With DFT (r2SCAN), we obtain for CaCo<sub>4</sub>As<sub>12</sub> [Im-3] a net magnetization of 0.11 μB/atom.

Calculations on NaAg2PtCl8 [P2/m] with r2SCAN+rVV10 yield a net magnetization of 0.00 μB/atom.

Calculations on Cs<sub>3</sub>Ca<sub>2</sub>PuCl<sub>9</sub> [P-3m1] with r2SCAN+rVV10 yield a net magnetization of 0.00 μB/atom.

With DFT (r2SCAN), we obtain for CoRuRh<sub>2</sub> [P4/mmm] a net magnetization of 0.65 μB/atom.

With DFT (r2SCAN), we obtain for TlMnSeF<sub>2</sub> [P4/mmm] a net magnetization of 0.00 μB/atom.

Calculations on K<sub>2</sub>Ag(CO<sub>3</sub>)<sub>2</sub> [C2/m] with DFT (r2SCAN) yield a net magnetization of 0.00 μB/atom.

Calculations on Ca<sub>2</sub>CoNi<sub>2</sub> [Immm] with DFT (r2SCAN) yield a net magnetization of 0.00 μB/atom.

Calculations on La<sub>5</sub>Co<sub>2</sub>Cu<sub>5</sub> [C2/m] with DFT (r2SCAN) yield a net magnetization of 0.00 μB/atom.

With r2SCAN+U, we obtain for CdFe<sub>2</sub>F<sub>6</sub> [P4<sub>2</sub>/mnm] a net magnetization of 0.00 μB/atom.

Calculations on Ra<sub>2</sub>EuMoO<sub>6</sub> [Fm-3m] with DFT (r2SCAN) yield a net magnetization of 0.70 μB/atom.

Calculations on pyrochlore Cd<sub>2</sub>Ru<sub>2</sub>O<sub>7</sub> with DFT (r2SCAN) yield a net magnetization of 0.00 μB/atom.

Calculations on Y<sub>2</sub>N [R-3m] with r2SCAN+rVV10 yield a net magnetization of 0.00 μB/atom.

Calculations on AcMgOsO<sub>6</sub> [P312] with DFT (r2SCAN) yield a net magnetization of 0.00 μB/atom.

With DFT (r2SCAN), we obtain for SrAuF4 [I4/mcm] a net magnetization of 0.00 μB/atom.

Calculations on MnPd5Al [P4/mmm] with DFT (r2SCAN) yield a net magnetization of 0.00 μB/atom.

Calculations on HfTiV<sub>2</sub>Ge<sub>2</sub> [I4mm] with DFT (r2SCAN) yield a net magnetization of 0.00 μB/atom.

With DFT (r2SCAN), we obtain for Sc<sub>5</sub>Zn<sub>4</sub>In [P4/mmm] a net magnetization of 0.00 μB/atom.

Calculations on Eu<sub>2</sub>Mg(BO<sub>3</sub>)<sub>2</sub> [C2/m] with DFT (r2SCAN) yield a net magnetization of 1.27 μB/atom.

Calculations on K3YPu2Te6 [C2/m] with r2SCAN+rVV10 yield a net magnetization of 0.00 μB/atom.

Calculations on FeNb2O6 [Pbcn] with r2SCAN+U yield a net magnetization of 0.00 μB/atom.

Calculations on CrPd<sub>6</sub>In [P4/mmm] with DFT (r2SCAN) yield a net magnetization of 0.00 μB/atom.

Calculations on Sc<sub>8</sub>CuIn<sub>3</sub> [P6<sub>3</sub>mc] with DFT (r2SCAN) yield a net magnetization of 0.13 μB/atom.

Calculations on HfZrCoCu [Amm2] with DFT (r2SCAN) yield a net magnetization of 0.00 μB/atom.

Calculations on C<sub>10</sub>H<sub>14</sub>Cd<sub>2</sub>Cl<sub>4</sub>CuN<sub>4</sub>O<sub>8</sub> [P-1] with r2SCAN+rVV10 yield a net magnetization of 0.02 μB/atom.